DFT results

| compound | symmetry | system | theory | remark | result |
|---|---|---|---|---|---|
| CaO9Pb2Sn3 | P4mm | - | MACE-MPA-0+D3(BJ) (machine-learned potential) | - | lowest Γ-point phonon frequency excluding acoustic modes (imaginary reported as negative) -66.18 cm-1 |
| Cd2MgO5Zn2 | C2/m | - | MACE-MPA-0 (machine-learned potential) | - | lowest Γ-point phonon frequency excluding acoustic modes (imaginary reported as negative) 30.57 cm-1 |
| 1T-PtSe2 | P-3m1 | under biaxial strain of +3% in the (0001) plane, other dimensions fixed | PBE+D3(BJ) | - | lowest Γ-point phonon frequency excluding acoustic modes (imaginary reported as negative) 150.0 cm-1 |
| HfN2Ta | P-6m2 | using the HfWN2 cell parameters | GGA-PBEsol | - | lowest Γ-point phonon frequency excluding acoustic modes (imaginary reported as negative) 129.5 cm-1 |
| Fe2Co3PtNi2 | Pmmm | - | PET-OMat-S (machine-learned potential) | - | lowest Γ-point phonon frequency excluding acoustic modes (imaginary reported as negative) 114.2 cm-1 |
| ZrTiSi2 | Cmmm | - | PET-MAD-S 1.6 (machine-learned potential) | - | lowest Γ-point phonon frequency excluding acoustic modes (imaginary reported as negative) 46.69 cm-1 |
| Se2W | P63/mmc | using the WS2 cell parameters | optB88-vdW | - | lowest Γ-point phonon frequency excluding acoustic modes (imaginary reported as negative) 38.07 cm-1 |
| CrN3Ti2 | C2/m | - | GGA-PBEsol | - | lowest Γ-point phonon frequency excluding acoustic modes (imaginary reported as negative) 123.8 cm-1 |
| 2H-CuInO2 | P63/mmc | - | GGA-PBEsol | - | lowest Γ-point phonon frequency excluding acoustic modes (imaginary reported as negative) 30.20 cm-1 |
| wurtzite MgTe | P63mc | - | GGA-PBE | - | lowest Γ-point phonon frequency excluding acoustic modes (imaginary reported as negative) 39.38 cm-1; mean electronic dielectric constant ε_∞ 5.480; polarization-averaged long-wavelength refractive index 2.341; birefringence (n_e − n_o) 0.024 |
| RuNiSi | F-43m | - | LDA | - | lowest Γ-point phonon frequency excluding acoustic modes (imaginary reported as negative) 229.3 cm-1 |
| C2HfZr | P4/mmm | [100] axis strained uniaxially by -1.5% | LDA | - | lowest Γ-point phonon frequency excluding acoustic modes (imaginary reported as negative) 188.0 cm-1 |
| δ-NW | P-6m2 | (0001) plane strained biaxially by +1% | LDA | - | lowest Γ-point phonon frequency excluding acoustic modes (imaginary reported as negative) 490.6 cm-1 |
| Cr3NiO6 | R3 | - | CHGNet 0.3.0 (machine-learned potential) | not the ground state | lowest Γ-point phonon frequency excluding acoustic modes (imaginary reported as negative) 143.3 cm-1 |
| Se2Ta | - | isolated sheet | GGA-PBEsol | - | lowest Γ-point phonon frequency excluding acoustic modes (imaginary reported as negative) 152.2 cm-1 |
| AgBrClLi | P4/mmm | (100) plane strained biaxially by -2.4% | GGA-PBE | doubtful | lowest Γ-point phonon frequency excluding acoustic modes (imaginary reported as negative) -114.6 cm-1 |